## W solute at the (11-21)[1-100] symmetrical tilt grain boundary in hcp Ru, replacing ruthenium 1.9 Å from the grain-boundary plane, one solute atom for every 0.84 nm²
r²SCAN results
remark: this method missed its lab check
segregation energy from substitutional solution in bulk ruthenium (negative when the solute is bound): -0.11 eV

## Cu segregated to the coincidence interface between Ru(0001) and Si-terminated 3C-SiC(111), 0.76 nm² of interface per solute atom, surface cell ratio 4:3, relative rotation 30°, residual SiC strain 1.4% / 1.4%
r²SCAN results
remark: not checked against measurements; an idealized interface, with no sites tried inside the SiC
lowest segregation energy, referenced to a substitutional site in bulk Ru (negative values favour segregation): -0.73 eV

## Si at the Ru(0001)/TiN(111) coincidence interface with Ti-terminated TiN, solute on an Ru site 1.2 Å from the interface, one per 1.01 nm², 16:13 cell match, 13.9° rotation, TiN strain 0.3% and 0.3%
r²SCAN results
remark: not checked against measurements; an idealized interface, with no sites tried inside the TiN
segregation energy from substitutional solution in bulk ruthenium (negative when the solute is bound): -0.61 eV

## P at the coincidence interface between Ru(0001) and β-Si3N4(0001), solute on an Ru site 1.1 Å from the interface, one per 1.58 nm², 25:3 cell match, 30° rotation, Si3N4 strain 2.6% and 2.6%
r²SCAN results
remark: not checked against measurements; an idealized interface, with no sites tried inside the Si3N4
segregation energy from substitutional solution in bulk ruthenium (negative when the solute is bound): -0.51 eV